Calculated properties

Q: What does LAK give for Sr2Pd3P3 in Immm, No. 71 (r2SCAN structure, axes a < b < c)?
A: The ballistic conductance per unit area across the (111) plane is 0.325 ×10¹⁵ S/m².